formula  space group  case  method  remark  result
bare W(110) slab  -  reaction Hf(NMe2)4 → C8H23HfN4* + H* (by C-H scission; Hf(NMe2)4 = tetrakis(dimethylamido)hafnium) at a full inhibitor layer of acetic acid (bound by AcOH → C2H3O2* + ½ H2; 7.4 per nm²), less one molecule per cell,, surface cell area 1.48 nm², p = 10 Pa  transition-state theory on rev-vdW-DF2//r²SCAN+rVV10  not checked against measurements; a product has no bond to the surface, and might desorb; assumes that the H is carried off; with estimated vibrations  lg(r_net / s⁻¹) per site, competing pathways excluded, T = 150 °C -28.0; lg(r_net / s⁻¹) per site, competing pathways excluded, T = 250 °C -23.9; lg(r_net / s⁻¹) per site, competing pathways excluded, T = 350 °C -21.2
MoO2(NH2)Br* decomposition to MoO2(NH)Br* + H* over Mo/N-terminated β-Mo2N(001)  -  -  harmonic transition-state theory on r²SCAN+rVV10//rev-vdW-DF2  the same calculation in rev-vdW-DF2 missed its lab check on barriers  log₁₀ of the forward rate constant kf (s⁻¹) at 200 °C -2.1; log₁₀ of the forward rate constant kf (s⁻¹) at 300 °C 0.6; log₁₀ of the forward rate constant kf (s⁻¹) at 400 °C 2.5
Ga2O3  C2/m, monoclinic  beta gallium oxide type, a longest, b shortest, beta = 104 deg, stretched along [010] with all other strains free to relax  DFT-PBEsol  past the first instability in r2SCAN  true tensile stress at 10% strain 19.0 GPa; true tensile stress at 12.5% strain 21.4 GPa; true tensile stress at 15% strain 22.8 GPa; true tensile stress at 16.1% strain 23.0 GPa; true tensile stress at 17.5% strain 22.8 GPa; true tensile stress at 20% strain 20.0 GPa
Si0.5Ge0.5(100)-(2×1), one H on each dimer atom, with 6.5 H nm⁻² subsequently substituted by I  -  reaction H(surface) + HI(g) → I(surface) + H2(g), 1.23 nm^2 surface supercell  r²SCAN+rVV10  this method missed its lab check on metals; one random arrangement of the alloy  average ΔE of reaction over the coverage range from zero to the present coverage -0.85 eV; ΔEr averaged over the coverage interval starting at 4.9 nm⁻² and ending at this coverage -0.62 eV
gas-phase reaction ZrCp2H2 → ZrCp2H + H  -  -  ωB97M(2)//PBE0-D3(BJ)  not checked against measurements  BDE at 298 K 289.6 kJ mol⁻¹
CN adsorbate layer on the Si termination of hexagonal MoSi2(10-11)  -  cell cross-section 1.07 nm^2  optB88-vdW//rev-vdW-DF2  not checked against measurements; the surface itself rearranges; may be far too high, as forms that rebuild the surface were set aside  ΔEf per adsorbate at θ = 14.1 nm⁻² (ref. CH4(g), NH3(g), H2(g)) 2.57 eV
gaseous ZnMe(OEt)  -  name: ethoxo(methyl)zinc  ωB97X-D3(BJ)  -  Hirshfeld charge on Zn 0.53 e; methyl ligand charge (Hirshfeld) -0.20 e; Hirshfeld group charge q(OEt) -0.34 e
surface reaction N(CH3)2(ads) + NH3(ads) → HN(CH3)2(ads) + NH2(ads) on Mo(321)  -  -  r²SCAN+rVV10//rev-vdW-DF2  not checked against measurements  surface reaction energy ΔE, each adsorbate in its own cell -0.13 eV
gas-phase reaction Al(iPr-amd)Cl2 → AlHCl2 + CH3CH(CH3)NC(CH3)NC(CH3)CH3  -  iPr-amd: N,N'-diisopropylacetamidinate  rev-vdW-DF2//PBE0-D3(BJ)  not checked against measurements  ΔH_rxn at 298 K 287.9 kJ mol⁻¹
reaction [Cd(C6H5N3)(H2O)5]²⁺ ⇌ [Cd(C6H4N3)(H2O)5]⁺ + H⁺ in aqueous solution  -  ligand, in any protonation state: benzotriazole  r²SCAN-D4/SMD//B3LYP-D4 with no outer waters and a literature proton hydration energy  the same calculation in ωB97M-V/SMD missed its lab check; the method's mean absolute error on like measurements is 4.0 log units  acid ionization constant (pK_a) at 25 °C 4.9
4H-SiC  P63mc, hexagonal  Cu_Si, 4H polytype, charge -2, spin 1/2, on the hexagonal site of Si, about Cs symmetry, nucleus: Si with 4 C at 1.85 to 1.91 Å, 3.05 Å from the atom with the most spin, mean of 2 alike  r²SCAN on HSE06 geometries  -  Voronoi spin population of the atom 0.013 electrons
Sc4Ir7Si6  Im-3m  r2SCAN structure  r²SCAN + Boltzmann transport with a constant mean free path  not checked against measurements  transverse orbital magnetoresistance Δρ/ρ at Bλ = 100 T nm (averaged over three axes) 0.81 %; transverse orbital magnetoresistance Δρ/ρ at Bλ = 1000 T nm (averaged over three axes) 22 %; orbital LMR at B × MFP = 100 T nm (mean of three axes) 0.45 %; orbital LMR at B × MFP = 1000 T nm (mean of three axes) 13 %